DFT results

- YOBr (yttrium oxybromide) [#129]: rev-vdW-DF2 density 5.02 g/cm³
- Ag2 Cs2 S4 Sn1 [#49]: r2SCAN density 4.44 g/cm³, energy above competing phases 8 meV/atom, cohesive energy 3.26 eV/atom [measured: Ag2 Cs2 S4 Sn1 (orthorhombic): density 4.796 g/cm³ (calculated from X-ray cell)]
- La2 Pb1 Pd2 [#127]: r2SCAN density 9.15 g/cm³, energy above competing phases -40 meV/atom, cohesive energy 4.68 eV/atom, states at Fermi level 0.54 per eV per atom
- perovskite barium stannate: r2SCAN density 7.16 g/cm³, energy above competing phases -36 meV/atom, cohesive energy 5.23 eV/atom [measured: density 7.24 g/cm³ (cubic, 298 K)]
- Ba1 Bi1 Co1 O4 [#14]: r2SCAN+U density 7.01 g/cm³, energy above competing phases 18 meV/atom
- CaMn2O5 [C2/m]: r2SCAN+U density 4.45 g/cm³, energy above competing phases 217 meV/atom
- Ni5 P1 Ru3 Th2 [#38]: PBE density 10.59 g/cm³, energy above competing phases 57 meV/atom, cohesive energy 5.94 eV/atom, states at Fermi level 0.94 per eV per atom
- IrB2 [I4/mmm]: r2SCAN+rVV10 density 12.69 g/cm³, cohesive energy 6.76 eV/atom, states at Fermi level 0.33 per eV per atom
- Ba2InN [P21/m]: r2SCAN+rVV10 density 5.81 g/cm³, energy above competing phases 57 meV/atom, cohesive energy 3.58 eV/atom, states at Fermi level 0.42 per eV per atom
- Be(OH)2 (beryllium hydroxide) [#5]: r2SCAN+rVV10 density 2.08 g/cm³, energy above competing phases 45 meV/atom, cohesive energy 4.66 eV/atom [measured: Be(OH)2 (P212121): cohesive energy 517.98 kcal/mol (single crystal, atomization enthalpy at 298.15 K); Be(OH)2 (phase not stated): density 1.92 g/cm³ (298 K, amorphous powder or crystals)]
- Ag1 In1 Te4 Zn2 [#121]: r2SCAN density 5.74 g/cm³, energy above competing phases 11 meV/atom, cohesive energy 2.62 eV/atom
- Ag2 Hf1 S3 [#64]: r2SCAN density 6.68 g/cm³, energy above competing phases 7 meV/atom, cohesive energy 4.45 eV/atom
- Al2 F3 H3 [#1]: r2SCAN density 2.40 g/cm³, cohesive energy 4.03 eV/atom
- Ba1 H5 Li1 Na2 [#140]: r2SCAN density 2.60 g/cm³, cohesive energy 2.36 eV/atom
- Bi1 Nb2 Ta7 [#12]: r2SCAN+rVV10 density 14.52 g/cm³, energy above competing phases 43 meV/atom, cohesive energy 7.43 eV/atom, states at Fermi level 1.07 per eV per atom
- U2CoSb4 [P-4m2]: r2SCAN density 9.67 g/cm³, energy above competing phases -11 meV/atom, cohesive energy 4.20 eV/atom, states at Fermi level 0.73 per eV per atom
- Ba2 O6 Th1 Zr1 [#225]: r2SCAN density 6.83 g/cm³, energy above competing phases 62 meV/atom, cohesive energy 6.82 eV/atom
- LaH2 (lanthanum dihydride) [#156]: r2SCAN+rVV10 density 5.26 g/cm³, energy above competing phases 33 meV/atom, cohesive energy 3.69 eV/atom, states at Fermi level 0.26 per eV per atom [measured: LaH2 (fcc, Fm-3m): density 5.14 g/cm³]
- Cu3 In1 Sc1 Zn1 [#160]: r2SCAN density 7.73 g/cm³, energy above competing phases 45 meV/atom, cohesive energy 3.51 eV/atom, states at Fermi level 0.62 per eV per atom
- B2 Ca1 Hf1 O6 [#148]: r2SCAN density 4.97 g/cm³, energy above competing phases -2 meV/atom, cohesive energy 6.98 eV/atom
- ScWReO8 [P3m1]: rev-vdW-DF2 density 4.93 g/cm³, energy above competing phases 0 meV/atom
- Cs2 Sb4 Sn1 Ta3 [#166]: r2SCAN+rVV10 density 7.73 g/cm³, cohesive energy 4.52 eV/atom, states at Fermi level 0.196 per eV per atom
- Gd2Ni [P63/mmc]: r2SCAN density 7.82 g/cm³, energy above competing phases 175 meV/atom, cohesive energy 4.27 eV/atom, states at Fermi level 0.87 per eV per atom
- Pd7InPo2 [P4mm]: r2SCAN density 11.65 g/cm³, energy above competing phases 24 meV/atom, cohesive energy 3.85 eV/atom, states at Fermi level 0.53 per eV per atom
- C1 La4 Ni1 [#63]: r2SCAN density 6.24 g/cm³, energy above competing phases 104 meV/atom, cohesive energy 4.78 eV/atom, states at Fermi level 0.96 per eV per atom
- B2 Ba1 Rh2 [#139]: r2SCAN density 6.93 g/cm³, energy above competing phases -44 meV/atom, cohesive energy 5.64 eV/atom, states at Fermi level 0.22 per eV per atom
- K26 O25 Si6 [#143]: r2SCAN density 2.43 g/cm³, energy above competing phases 33 meV/atom, cohesive energy 4.25 eV/atom
- Y2NiCu [Pm-3m]: r2SCAN density 6.25 g/cm³, energy above competing phases 48 meV/atom, cohesive energy 4.46 eV/atom, states at Fermi level 0.74 per eV per atom
- Si1 W1 [#129]: PBE density 12.35 g/cm³, energy above competing phases -4 meV/atom, cohesive energy 6.73 eV/atom, states at Fermi level 0.21 per eV per atom
- orthorhombic tantalum(V) nitride: r2SCAN+rVV10 density 10.00 g/cm³, energy above competing phases -71 meV/atom, cohesive energy 7.44 eV/atom [measured: density 9.85 g/cm³]
- Ca1 Cu3 Si3 Y2 [#187]: r2SCAN density 4.74 g/cm³, energy above competing phases 3 meV/atom, cohesive energy 4.65 eV/atom, states at Fermi level 0.30 per eV per atom
- Li4O(OH)2 [I4/mmm]: r2SCAN density 1.72 g/cm³, energy above competing phases 12 meV/atom, cohesive energy 3.91 eV/atom